| compound | symmetry | observed | functional | E_f [eV atom⁻¹] |
|---|---|---|---|---|
| Mg₂H₃(BH₄) | C2, #5 | - | r2SCAN | -0.21 |
| NiTi3Te6 | P-31c | - | r2SCAN | -0.70 |
| vacancy-ordered double perovskite cesium hexachlorotechnetate | Fm3̄m, #225 | - | r2SCAN+rVV10 | -1.79 |
| CrTaN₂ | P6₃/mmc, #194 | - | r2SCAN | -1.07 |
| ScCoSi | P6₃/mmc, #194 | - | r2SCAN | -0.63 |
| ScTi₃S₆ | C2/m, #12 | - | r2SCAN | -1.77 |
| B₃O₄Cl | C2, #5 | - | r2SCAN+rVV10 | -2.33 |
| Ra₂NbMoO₆ | Fm3̄m, #225 | - | r2SCAN | -2.83 |
| BC8N | R3m | - | r2SCANh | -0.10 |
| LiAgAl₂S₄ | I4̄, #82 | - | PBE | -1.03 |
| NaAgBrCl | P6̄m2, #187 | - | HSEsol | -1.16 |
| AgMg₂AlS₄ | I4̄, #82 | - | r2SCAN | -1.27 |
| Ba2Zn2GaGe | Pmmn | - | r2SCAN | -0.48 |
| InPaF₆ | P6̄, #174 | - | r2SCAN | -3.45 |
| (H3O)CoBr3 | P21 | - | r2SCAN | -0.72 |
| MoAl₅B₂C₂ | P3m1, #156 | - | r2SCAN | -0.12 |
| Cs₂AgTaS₄ | Fddd, #70 | - | r2SCAN+rVV10 | -1.25 |
| TlBiF₄ | P4/mmm, #123 | - | r2SCAN | -2.36 |
| CuBr | P63/mmc | CuBr (zincblende, F-43m): formation enthalpy = -105 kJ/mol (298 K) | r2SCAN+rVV10 | -0.27 |
| TlZnVO4 | R3 | - | r2SCAN | -1.99 |
| PbZnTeO6 | P312 | - | r2SCAN | -1.07 |
| Np₂Pt₃Si₄ | Cmcm, #63 | - | r2SCAN | -1.00 |
| SrEu₂F₆ | Immm, #71 | - | r2SCAN | -4.14 |
| CaC2 | I4/mmm | formation enthalpy = -59.8 kJ/mol (C11, 298 K) | r2SCAN | -0.14 |